hydroxylated anatase TiO2(001) bearing 4.7 terminal OH groups per nm², etch step *Ti + *OH + HCl(g) → *Ti-Cl + H2O(g) (HCl turning OH into H2O), 1.28 nm² cell
functional: RPBE//r2SCAN+rVV10
remark: not checked against measurements; a better way to the gas may need less
overall barrier (largest rise from any state to a later one, desorption included): 1.72 eV

SiO2(101) (α-cristobalite, 4.9 single silanols/nm²), band of the Si-O stretch of OH bonded to Si (mixed with the bend of OH bonded to Si; motion of the slab's own bonds; 5 modes per cell) at the reacting site before the step O-SiMe3* + ZrCl4 → O-ZrCl3* + SiMe3Cl (earlier: SiMe3(NMe2) binds at O-H and loses NMe2 as HNMe2), 1.6 nm² cell
functional: r2SCAN+rVV10
remark: such values missed their lab check in r2SCAN+rVV10
harmonic wavenumber (intensity-weighted mean): 920 cm-1
harmonic wavenumber with D in place of H: 902 cm-1

beta-Si3N4 (P63/m), Mg on Si's site next to Ti on Si's site, net spin 0 μB at charge 0 and 1 μB at charge -1, in a metastable form at charge -1
functional: DD-r2SCAN
transition level above valence band (0/-1): 1.33 eV
transition level below conduction band (0/-1): 5.62 eV

binding of the NO3⁻ anion to [Co(NO3)(H2O)5]²⁺ yielding [Co(NO3)2(H2O)4]⁺ + H2O in water, ligand, in any protonation state: nitrate
functional: r2SCAN-D4/SMD//B3LYP-D4 with 12 explicit outer waters
remark: the same calculation in ωB97M-V/SMD missed its lab check; the method's mean absolute error on like measurements is 2.9 log units
log10 of the binding constant at 25 °C: 0.8

corundum (Al2O3), scandium substitutional on aluminum, charge +1, spin 1/2, about C1 symmetry, nucleus: Al with 6 O at 1.84 to 1.97 Å, 1.92 Å from the atom with the most spin
functional: HSE06
net spin on the atom (in its Voronoi cell): -0.004 electrons
net s spin on the atom (in its PAW sphere): -0.002 electrons
net p spin on the atom (in its PAW sphere): -0.003 electrons
net d spin on the atom (in its PAW sphere): -0.001 electrons

MgO (Fm-3m), Nb on Mg's site, net spin 1 μB at charge +2 and 2 μB at charge +1
functional: r²SCAN
mass-weighted displacement ΔQ between the charge states (+2/+1): 1.06 amu^½ Å
largest displacement of an atom between the charge states (+2/+1): 0.11 Å

In-Ga-Zn oxide (amorphous, 2:1:3 metal atomic ratio), O atom (bonded to 2 In and 2 Zn; 2.68 Å from the defect) at an O vacancy (charge +2; the missing O was bonded to 2 In and 2 Zn; nearest metals In at 2.4 Å, In at 2.4 Å, Zn at 2.6 Å, Zn at 3.4 Å and Zn at 3.5 Å)
functional: r²SCAN
remark: not checked against measurements; a learned potential made the glass; without the cell's charged background, about 0.2 eV higher per unit of positive charge; with the core hole its sign may differ
initial-state O 1s binding-energy shift (relative to its element's mean in the defect-free film): 0.60 eV
initial-state O 1s binding-energy shift (relative to the same atom without the defect): 0.54 eV

monoclinic HfO2, strontium–niobium defect pair (Sr_Hf–Nb_Hf), charge -2, spin 1/2, about C1 symmetry, nucleus: Sr with 7 O at 2.29 to 2.47 Å, part of the defect, 3.31 Å from the atom with the most spin
functional: r2SCAN on HSE06 geometries
quadrupole coupling eQVzz/h of ⁸⁷Sr: 41.7 MHz
net spin on the atom (in its Voronoi cell): 0.000 electrons

gaseous norbornadiene, name: bicyclo[2.2.1]hepta-2,5-diene
functional: binary-encounter-Bethe (BEB) theory on G0W0 levels//ωB97X-D3(BJ)
remark: not checked against measurements
total electron-impact ionization cross section at 70 eV: 17.5 Å²
total electron-impact ionization cross section at 100 eV: 16.9 Å²
total electron-impact ionization cross section at 200 eV: 13.2 Å²
total electron-impact ionization cross section at 500 eV: 7.70 Å²
total electron-impact ionization cross section at 1000 eV: 4.65 Å²

amorphous MgAl2O4 with one added Ru atom, charge +3, mean over cells' lowest sites
functional: r²SCAN
remark: a learned potential made the glass
Bader charge of Ru: 1.49 e
net spin moment: 2 μB

bimolecular gas-phase O-transfer step from MoBr4 + N2O to MoOBr4 + N2
functional: ωB97X-D3(BJ)
Mo-O distance (new bond in the first product): 1.63 Å
Mo-O Mayer bond order (new bond in the first product): 2.16
Hirshfeld charge on the Mo in the first product: 0.72 e

gaseous In(CH3N(CH3)NH)(CH3)2
functional: ωB97X-D3(BJ)
dipole moment: 0.45 D

Hf0.5Zr0.5O2 in the monoclinic P21/c phase, La substituting on 3.12% of cation sites and H on 1.56% of anion sites, stress-free, one quasi-random Zr16Hf15LaO63H cell
functional: HSE06
remark: not checked against measurements
mean optical permittivity: 4.40

single Hf adatom at a densely packed step edge of Mo(110)
functional: transition-state theory on PBEsol with r2SCAN+rVV10's prefactor
remark: the same calculation in r2SCAN+rVV10 missed its lab check on barriers
rate per path of hopping along the step's foot (25 °C): 3200 s⁻¹
rate per path of hopping along the step's foot (100 °C): 180000 s⁻¹
rate per path of hopping along the step's foot (250 °C): 1.9e+07 s⁻¹
rate per path of hopping along the step's foot (400 °C): 2.4e+08 s⁻¹

zinc-blende AlP (F-43m), Fe on Al's site, neutral, 5 unpaired electrons
functional: HSE06 (partly with r2SCAN force constants) + T-matrix and Boltzmann transport
remark: the same calculation in r2SCAN missed its lab check; leaves out scattering by the defect's spin or reorientation
threshold defect concentration (lowering the lattice thermal conductivity at 300 K by 10%): 1.2e+19 cm⁻³
threshold defect concentration (lowering the lattice thermal conductivity at 300 K by 50%): 1.8e+20 cm⁻³

amorphous gallium zinc oxide with an atomic Ga:Zn ratio of 2:1, Zn atom (bonded to 4 O at 1.90 to 2.06 Å), defect-free, quenched sample 8
functional: r²SCAN
remark: such values missed their lab check; a learned potential made the glass; the sign means little, as η is near 1
quadrupole coupling C_Q of ⁶⁷Zn: -14.2 MHz
field-gradient asymmetry η: 0.92

4H-SiC (P63mc), Cr on C's site, 4H polytype, quasi-cubic (k) C site, neutral, 2 unpaired electrons, Cr relaxed off the site, like an interstitial beside a vacancy, averaged over directions
functional: r2SCAN + T-matrix and Boltzmann transport
remark: this method missed its lab check; leaves out scattering by the defect's spin or reorientation
threshold defect concentration (lowering the lattice thermal conductivity at 300 K by 10%): 2.3e+18 cm⁻³
threshold defect concentration (lowering the lattice thermal conductivity at 300 K by 50%): 4.2e+19 cm⁻³

SiH3Cl adsorbed on F-precovered (15.7 nm⁻²) Si-terminated TaSi2(10-12), 1.53 nm² cell
functional: RPBE//rev-vdW-DF2
remark: the same calculation in rev-vdW-DF2 missed its lab check on clean surfaces; the surface itself rearranges; the layer rearranges into a lower form than its reference; an adsorbed state may be short-lived; it may split as it lands; the layer has a lower arrangement that the search missed; the search may have missed a lower arrangement of the layer; may include a further rebuilding of the surface; it binds differently on the clean surface
change in adsorption energy from the clean surface (positive if weaker): 0.34 eV

Rh(111) (clean surface), ordered monolayer of the carboxylic acid C12H22O2 (R-COOH → RCOO* + ½ H2, R = undec-10-enyl), 4.6 molecules per nm², 2 per cell
functional: rev-vdW-DF2
remark: this kind of calculation missed its lab check
monolayer thickness (from the uncoated surface's top atom to the molecules', not counting H): 13.7 Å

wurtzite ZnO(10-10) hydroxylated to 3.0 terminal and 3.0 bridging OH plus 3.0 adsorbed H2O per nm², N atom (in C8H25HfN4; bonded to 2 C and Hf; one of 3 alike) of reacted Hf(NMe2)4 (turned into C8H25HfN4 (with H from the slab, on O)), coverage 0.75 per nm²
functional: r2SCAN ΔSCF on r2SCAN+rVV10 geometries
remark: not checked against measurements; other products may be lower
core-level N 1s binding-energy shift (relative to N bonded to 2 C and Hf in gaseous Hf(NMe2)4): -0.62 eV
initial-state part of the N 1s shift (relative to N bonded to 2 C and Hf in gaseous Hf(NMe2)4): 0.17 eV
final-state (screening) part of the N 1s shift (relative to N bonded to 2 C and Hf in gaseous Hf(NMe2)4): -0.79 eV

MFM capacitor at 0 V (ferroelectric: tetragonal P4mm PbZr0.5Ti0.5O3 (001), both electrodes: Al (001)), 16 cation planes thick, ending in (Zr,Ti)O2 below and PbO above, ordered alloy, fcc Al strained to fit the film, abrupt single-domain model
functional: TASK on r2SCAN+rVV10 geometries
remark: not checked against measurements; an electrode reconstructed; carriers spilled into the film in r2SCAN+rVV10, so barriers and fields reflect a pinned band edge, not the interface; such voltages were far off in lab checks, mostly with the wrong sign
built-in voltage (top electron barrier minus bottom, at zero displacement field): 0.94 V

the aqueous cleavage of the Si-O bond of Si(C2H5)(CH3)2-OSiH3 (a cluster model of a silylated oxide or low-k film) by acid hydrolysis with H3O⁺, 3 further explicit waters, etchant at 1 mol/L, direct path with no adduct
functional: ωB97M-V/SMD//B3LYP-D4
remark: this method missed its lab check; probably too high, as the hydronium must stay beside the bond
Gibbs energy barrier at 25 °C (largest rise from the reactants or any minimum reached first): 97.6 kJ/mol
log10 of the Eyring rate per bond in s⁻¹ (25 °C, 1 mol/L of etchant): -4.3
log10 of the second-order Eyring rate constant per bond in L mol⁻¹ s⁻¹ (25 °C, dilute limit): -4.3

HfZrO4 (Pc, monoclinic), yttrium–tungsten defect pair (Y_Hf–W_Hf), polar orthorhombic phase, Hf and Zr in alternate (001) planes, charge 0, spin 1/2, about C1 symmetry, nucleus: Zr with 7 O at 2.02 to 2.27 Å, 3.41 Å from the atom with the most spin
functional: PBEsol on HSE06 geometries
remark: hardly checked against measurements for such a metal; the isotropic part lacks core polarization
axial ⁹¹Zr hyperfine coupling b (A∥ = a + 2b): -0.86 MHz

RhSi (Pnma, orthorhombic), tin interstitial
functional: r²SCAN
remark: not checked against measurements; it pushes an atom of Si off its site
solution energy (against bulk Sn): 3.25 eV

gas-phase oxidative addition of SiH2Cl2 to IrH(CO)3 to form IrH(SiH2Cl)Cl(CO)3
functional: PBE0-D3(BJ)//ωB97X-D3(BJ)
remark: the same calculation in ωB97M-V missed its lab check on activation energies
activation enthalpy at 298 K (from separated reactants, singlet path): 47.7 kJ/mol

amorphous InGaZnO4 of low density (4.75 g/cm³), In atom (neighbours O at 2.13, 2.15, 2.15, 2.24, 2.29 and 2.50 Å; nearest metal Ga at 3.09 Å; 2.07 Å from the defect) at an O vacancy (charge +1; the missing O was bonded to 1 In, 1 Ga and 2 Zn; nearest metals Ga at 2.0 Å, In at 2.1 Å, Zn at 2.7 Å, Zn at 2.8 Å and In at 3.3 Å)
functional: LAK on r2SCAN geometries
remark: not checked against measurements; a learned potential made the glass; the isotropic part lacks core polarization; this form is never the stable one in HSE06
isotropic ¹¹⁵In hyperfine coupling: 108 MHz
principal ¹¹⁵In hyperfine value (smallest in size): 106 MHz
principal ¹¹⁵In hyperfine value (middle in size): 107 MHz
principal ¹¹⁵In hyperfine value (largest in size): 111 MHz

Si0.5Ge0.5(100) with Si–OH and Ge–H on every dimer, alternating between the two sides of the row, etch step (*GeH)(*Si)2Si(OH) + HCl(g) → (*GeH)(*Si)2SiCl + H2O(g) (HCl replacing OH), at the Si that starts bonded to O at 1.66, Si at 2.35, Si at 2.36 and Ge at 2.47 Å, whose 1.66 Å bond breaks, 1.22 nm² cell
functional: r2SCAN+rVV10
remark: its k-points omit Γ, so the gap may be too wide; one random arrangement of the alloy
calculated gap of the thin slab with its surface states (before the step): 1.49 eV
calculated gap of the thin slab with its surface states (at the transition state): 1.48 eV
calculated gap of the thin slab with its surface states (after the step, with any gaseous product gone): 1.51 eV

MoO2Cl2 adsorbed on Si(111), with one OH on each top Si atom, coverage 0.87 per nm², intact
functional: r2SCAN+rVV10
remark: the gap nearly closes, so it's sensitive to the cell and method; an idealized termination; at best metastable, as a reacted form is lower in r2SCAN+rVV10; some Bader basins are ill defined
net Bader charge on the adsorbate: -0.12 e

hafnon (HfSiO4), phosphorus–phosphorus defect pair (P_Si–P_Si), charge -1, spin 1/2, about C1 symmetry, nucleus: O with 1 P at 1.58 Å and 2 Hf at 2.17 to 2.35 Å, 3.15 Å from the atom with the most spin
functional: DD-PBE0 on HSE06 geometries
remark: this charge is never the stable one
isotropic ¹⁷O hyperfine coupling a: -17.4 MHz
axial ¹⁷O hyperfine coupling b (A∥ = a + 2b): -3.07 MHz
quadrupole coupling eQVzz/h of ¹⁷O: -5.61 MHz
net spin on the atom (in its Voronoi cell): 0.019 electrons

otherwise clean InP(111)A-2×2, reaction C2H5* + H* → C2H6(g) (recombinative desorption) at two bonded surface atoms (In-C2H5 and P-H), 1.80 nm² cell
functional: HSE06-D3(BJ)//r2SCAN+rVV10
remark: not checked against measurements
reaction energy (to the separated products): -0.23 eV
reaction energy (to the adsorbed products, before desorption): -0.52 eV
desorption energy of the gaseous product: 0.28 eV

substitutional Ir replacing one Si atom in the outermost plane of the Si-terminated hexagonal MoSi2(10-11) surface
functional: rev-vdW-DF2
remark: metastable, as a structure with a displaced host atom lies lower
height of Ir above the clean surface's top atoms: 0.09 Å
displacement of Ir from the lattice site: 0.23 Å
distance from Ir to the nearest Si: 2.31 Å
distance from Ir to the nearest Mo: 2.65 Å
Bader charge of Ir: -0.86 e
largest displacement of a host atom: 0.13 Å

amorphous indium zinc oxide with an atomic In:Zn ratio of 1:2, O atom (of a hydroxyl; neighbours Zn at 1.92 Å (which has 4 O), Zn at 2.04 Å (4 O), In at 2.35 Å (6 O); H at 1.000 Å; 1.0 Å from the defect) at interstitial H (charge -1; as a hydroxyl; nearest metals Zn at 2.3 Å, Zn at 2.4 Å, In at 2.8 Å, Zn at 3.0 Å and In at 3.0 Å)
functional: LAK on r2SCAN geometries
remark: such values missed their lab check; a learned potential made the glass; it may ionize in a larger cell; metals trap two of the electrons, and in HSE06 such forms are almost never as stable as charge +1
quadrupole coupling C_Q of ¹⁷O: -4.29 MHz
field-gradient asymmetry η: 0.30